Simulation summary

SnSi3 [Cm], Al substituting for Sn (site 1 of 3), 16.7% Al
functional: GGA-PBE
a: 11.27 Å
b lattice parameter: 3.974 Å
lattice parameter c: 13.34 Å
average bond length at the dopant site (4 nearest neighbors): 2.503 Å
lattice volume change on a per-atom basis: -1.907 %